DFT results

* monoclinic Al₇BN₈ in Cm, monoclinic, lithium incorporated on the boron sublattice (LiB), ordered alloy: DD-RSH-CAM emission width at 300 K (electron capture at charge -1) 0.65 eV
* cubic S₃SeZn₄ in P-43m, cubic, ruthenium incorporated on the zinc sublattice (RuZn), ordered alloy: DD-RSH-CAM emission width at 300 K (hole capture at charge -1) 0.27 eV